ScPS4, Ti substituting for Sc in a sheet, 1 in 6 by r2SCAN => ionisation energy 5.5 eV